Simulation summary

| formula | space group | theory | result |
|---|---|---|---|
| CdHgSTe | P3m1 | r²SCAN | unit-cell edge length a 4.404 Å; unit-cell edge length c 7.234 Å; mass per unit volume 6.459 g/cm^3; ⟨dNN⟩ 2.639 Å; shortest Hg–neighbor distance in the first coordination shell 2.571 Å; maximum first-shell bond length around mercury 2.788 Å |
| In4Ga2P3As3 | P3m1 | r²SCAN | unit-cell edge length a 4.142 Å; unit-cell edge length c 20.35 Å; mass per unit volume 5.032 g/cm^3; ⟨dNN⟩ 2.488 Å |